rock-salt TaC [Fm-3m] / r2SCAN, quasi-harmonic to first order / average linear CTE at room temperature (r2SCAN): 6.0 ppm/°C / mean αL (r²SCAN, 300–1000 K): 7.1 ppm/°C / r2SCAN Grüneisen parameter γ at room temperature: 2.14 / thermal pressure coefficient αK_T at room temperature calculated with r²SCAN: 5.99 MPa/K [experiment: linear thermal expansion coefficient = 6.29 10⁻⁶/K (293 to 1373 K)]
Ta5N6 [P6_322, no. 182] / r2SCAN, quasi-harmonic to first order / average linear CTE at room temperature (r2SCAN): 5.5 ppm/°C / mean αL (r²SCAN, 300–1000 K): 6.7 ppm/°C / r2SCAN Grüneisen parameter γ at room temperature: 1.79 / thermal pressure coefficient αK_T at room temperature calculated with r²SCAN: 5.02 MPa/K